We ran r2SCAN+rVV10 with HSE06 band edges on a native Sc interstitial in Sr$_{3}$ScP$_{3}$ (P2$_{1}$/c, #14) (remark: further charges may be stable) and found that its unpaired-electron count n$_{unp}$ at a net charge of +3 is 0.00, its unpaired-electron count n$_{unp}$ at a net charge of +2 is 1 and its unpaired-electron count n$_{unp}$ at a net charge of +1 is 0.00.